Hf2BTe (P63/mmc) by r2SCAN -> net spin moment 0.00 μB/atom
cubic Bi$_{2}$Ta$_{3}$Te$_{5}$ (I$\bar{4}$3m, #217) by r²SCAN+rVV10 -> net spin moment 0.00 μB/atom